{"compound": "F/Ir(111) (fcc) with one F adatom per cell", "system": "102 Å² surface cell", "method": "PBEsol with spin–orbit coupling + Boltzmann transport", "remark": "the same calculation in r2SCAN missed its lab check", "diffuseness 1 - p of electron scattering (share of drift momentum lost, 0 if specular)": 0.590, "added resistivity times thickness per surface of a thick film [μΩ cm nm]": 3.68, "diffuse-scattering cross-section per defect [Å²]": 9.7, "rise in resistivity times thickness over the clean surface's, scaled to one defect per nm² [μΩ cm nm]": 0.61}
{"compound": "HfI4 adsorbed on Si(100)-(2×1), with one H on each dimer atom", "system": "coverage 0.85 per nm², intact", "method": "r2SCAN+rVV10", "shortest nonbonded distance from adsorbate Hf to surface H [Å]": 3.06, "largest change in Hf-I bond length on adsorption [Å]": 0.009}
{"compound": "Sc/Nb co-substituted Pca2₁ HfO2 (Sc on 6.25% of cation sites, Nb on 6.25% of cation sites)", "system": "stress-free, one quasi-random Hf28Sc2Nb2O64 cell, single domain, axis 1 the long one and 3 along the polarization as counted from fluorite", "method": "r2SCAN+rVV10", "remark": "not checked against measurements", "elastic constant C11 [GPa]": 397, "elastic constant C22 [GPa]": 411, "elastic constant C33 [GPa]": 401, "elastic constant C23 [GPa]": 132, "elastic constant C13 [GPa]": 113, "elastic constant C12 [GPa]": 151}
{"compound": "nitrogen incorporated in place of oxygen in an amorphous oxide of In, Ga and Zn in the atomic ratio 4:1:1", "system": "at an O site originally bonded to In at 2.14 Å, In at 2.18 Å, In at 2.24 Å, In at 2.40 Å", "method": "HISS", "remark": "a learned potential made the glass; not checked against measurements, and a related check on crystals missed; one site in one model", "transition level below conduction band (+1/-1) [eV]": 0.98, "transition level above valence band (+1/-1) [eV]": 2.00}
{"compound": "MoOI* dissociation to MoI* + O* at the (111) surface of molybdenum", "method": "r2SCAN+rVV10//rev-vdW-DF2", "remark": "the same calculation in rev-vdW-DF2 missed its lab check", "activation barrier from the adsorbed reactant [eV]": 0.99}
{"compound": "polar orthorhombic (Pca21) ZrO2", "system": "clamped to the polar phase's (111) plane at 0% biaxial strain, in its own lowest orientation", "method": "r2SCAN+rVV10", "volume per cation site [Å³]": 33.89, "mean in-plane stress (positive if tensile) [GPa]": -0.1}
{"compound": "CaAg2", "space_group": "Imma, no. 74", "system": "r2SCAN structure, axes a < b < c", "method": "DFT (PBEsol)", "mean Fermi velocity [×10⁵ m/s]": 8.18}
{"compound": "Ir(C2H5)F5* + H* → IrF5* + C2H6* step on the (110) surface of IrAl with mixed Al/Ir termination", "method": "optB88-vdW//rev-vdW-DF2", "remark": "this method puts whole depositions too far uphill", "reaction energy (each species adsorbed separately) [eV]": -1.17}
{"compound": "tantalum nitride", "space_group": "P-62m, no. 189", "system": "H trapped at a vacancy of N, H next to 5 Ta and 2 N", "method": "r2SCAN meta-GGA", "remark": "not checked against measurements", "binding energy of interstitial H to the vacancy (positive if they attract, without zero-point energy) [eV]": 0.73, "binding energy of interstitial H to the vacancy (positive if they attract, with zero-point energy) [eV]": 0.79}
{"compound": "a-InGaZnO (In:Ga:Zn = 1:2:1)", "system": "Ga atom (bonded to 4 O; 3.38 Å from the defect) at an O vacancy holding two H (charge 0; as two H on metals; the missing O was bonded to 1 In, 2 Ga and 1 Zn; nearest metals Ga at 1.8 Å, Ga at 2.1 Å, In at 2.1 Å, Zn at 2.6 Å and Zn at 3.6 Å)", "method": "r2SCAN meta-GGA", "remark": "such values missed their lab check; a learned potential made the glass", "quadrupole coupling C_Q of ⁷¹Ga [MHz]": -8.2, "field-gradient asymmetry η": 0.56}
{"compound": "α-cristobalite SiO2(101) with 4.9 F per nm²", "system": "etch step (*O)SiF3 + H(g) → *OH + SiF3(g) (H• breaking the last Si-O back bond, from the O side; once the site has reacted with 2 HF), 1.63 nm² cell", "method": "r2SCAN+rVV10", "highest occupied level of the slab (after the step, with any gaseous product gone, relative to vacuum) [eV]": -9.03, "lowest unoccupied level of the slab (after the step, with any gaseous product gone, relative to vacuum) [eV]": -2.18, "change in the cell's outward dipole (after the step, with any gaseous product gone, from the surface before the step) [e Å]": 0.07}
{"compound": "F atom adsorbed on the Si-terminated TaSi2(10-12) surface", "method": "optB88-vdW//rev-vdW-DF2", "remark": "the same calculation in rev-vdW-DF2 missed its lab check", "adsorption energy (negative if bound) [eV]": -5.09, "formation energy (against HF(g) and H2(g)) [eV]": -1.29}
{"compound": "the reaction H2* + I* → HI* + H* on Si-terminated tetragonal MoSi2(112)", "method": "harmonic transition-state theory on RPBE//rev-vdW-DF2", "log10 of the forward rate constant in s⁻¹ (200 °C, per site at unit coverages)": 0.0, "log10 of the forward rate constant in s⁻¹ (300 °C, per site at unit coverages)": 1.6, "log10 of the forward rate constant in s⁻¹ (400 °C, per site at unit coverages)": 2.7, "log10 of the backward rate constant in s⁻¹ (300 °C, per site at unit coverages)": 11.4}
{"compound": "rock salt GaN with Sc on 37.5% of the cation sites", "system": "stress-free, one quasi-random Ga30Sc18N48 cell", "method": "DFT (PBEsol)", "lattice constant a [Å]": 4.326}
{"compound": "a-InGaZnO (In:Ga:Zn = 2:3:1)", "system": "O atom (bonded to 2 In and 2 Ga; 2.73 Å from the defect) at interstitial H (charge -1; as H on metal; nearest metals In at 1.8 Å, In at 2.1 Å, Ga at 2.9 Å, In at 3.0 Å and Ga at 3.4 Å)", "method": "LAK on r2SCAN geometries", "remark": "such values missed their lab check; a learned potential made the glass; usually not the lowest form at this charge", "quadrupole coupling C_Q of ¹⁷O [MHz]": -2.74}
{"compound": "a-InGaZnO (In:Ga:Zn = 4:2:3)", "system": "Ga atom (bonded to 4 O and 1 H; to 4 O without the defect; 1.76 Å from the defect) at an O vacancy holding one H (charge -1; as H on metal; the missing O was bonded to 1 In, 1 Ga and 2 Zn; nearest metals Zn at 1.6 Å, In at 2.0 Å, In at 2.2 Å, Zn at 2.3 Å and Ga at 3.0 Å)", "method": "r2SCAN meta-GGA", "remark": "such values missed their lab check; a learned potential made the glass; it may ionize in a larger cell; metals trap two of the electrons, and in HSE06 such forms are almost never as stable as charge +1", "quadrupole coupling C_Q of ⁷¹Ga [MHz]": 9.7, "field-gradient asymmetry η": 0.44}
{"compound": "HfO2/SiO2 gate stack on Si(001)", "system": "Si atom (bonded to 1 O at 1.64 Å and 3 Si at 2.33 to 2.44 Å; 0.6 Å into the Si from the Si/SiO2 interface at the channel's lower face) in a stack", "method": "r2SCAN ΔSCF on HSE06 geometries", "remark": "atoms' shifts narrowly missed their lab check; one small model of the interface; the frozen core made Si's shifts 12% too large in test molecules", "core-level Si 2p binding-energy shift (relative to the mean line inside the Si) [eV]": 0.99}
{"compound": "ZrO2 + 6.25 at.% Ti (cation basis), orthorhombic Pbca, antipolar", "system": "clamped to the polar phase's (111) plane at +1% biaxial strain, in its own lowest orientation, one quasi-random Zr30Ti2O64 cell", "method": "r2SCAN+rVV10", "effective coordination number of Ti": 6.2, "mean bond length of Ti [Å]": 2.049, "effective coordination number of Zr": 6.8, "mean bond length of Zr [Å]": 2.156, "effective coordination number of O": 3.4, "mean bond length of O [Å]": 2.146}
{"compound": "OH-terminated a-MoO3 (4.1 OH/nm²) as a model for molybdenum native oxide", "system": "reaction Ru(tmm)(CO)3 → Ru(tmm)(CO)2* + CO (Ru(tmm)(CO)3 = tricarbonyl(trimethylenemethane)ruthenium) at a full inhibitor layer of (dimethylamino)trimethylsilane (bound by SiMe3(NMe2) + H* → SiC3H9* + C2H7N; 2.7 per nm²), less one molecule per cell,, 1.46 nm² cell", "method": "rev-vdW-DF2//r2SCAN+rVV10", "remark": "not checked against measurements; one patch of a glass that a learned potential made", "reaction energy (from the separated reactants to the adsorbed products) [eV]": 0.48, "reaction energy (from the separated reactants to the separated products) [eV]": 0.63}
{"compound": "gas-phase reaction CH3CH2C(O)CHCHCCH → CHCCHCHCO + C2H5", "method": "a collision-limit estimate on r2SCAN-D4//PBE0-D3(BJ) with Lindemann falloff", "remark": "not checked against measurements", "log10 of an upper bound on the rate constant in s⁻¹ (300 °C, in 100 Pa of N2)": -4.4}
{"compound": "gas-phase dissociative electron attachment e⁻ + IMe → C4H5N2 (SMILES C[N+]1=[C-][N]C=C1) + CH3⁻", "system": "parent molecule: 1,3-dimethylimidazol-2-ylidene", "method": "r2SCAN-D4//ωB97X-D3(BJ)", "remark": "not checked against measurements", "thermochemical threshold energy at 0 K [eV]": 2.99}
{"compound": "gas-phase dissociative ionization e⁻ + InMe(OH) → InMe + OH⁺ + 2 e⁻", "method": "ωB97M-V//ωB97X-D3(BJ)", "remark": "not checked against measurements", "thermochemical threshold energy at 0 K [eV]": 15.41}
{"compound": "zinc-blende Ge0.5Si0.5", "system": "Re replacing Si (Re_Si)", "method": "r2SCAN with HSE06 band edges", "zero phonon line (electron capture at charge 0) [eV]": 0.68}
{"compound": "monoclinic hafnium oxide", "system": "N–N complex (N_O–N_O), charge -1, spin 1/2, on the O site with 4 Hf at a mean 2.20 Å and the O site with 4 Hf at a mean 2.20 Å, about Ci symmetry, nucleus: Hf with 5 O at 2.05 to 2.26 Å and 2 N at 2.11 to 2.25 Å, 2.11 Å from the atom with the most spin, mean of 2 alike", "method": "PBEsol on HSE06 geometries", "remark": "this charge is never the stable one; the isotropic part lacks core polarization", "isotropic ¹⁷⁷Hf hyperfine coupling a [MHz]": -15.9, "axial ¹⁷⁷Hf hyperfine coupling b (A∥ = a + 2b) [MHz]": 2.82}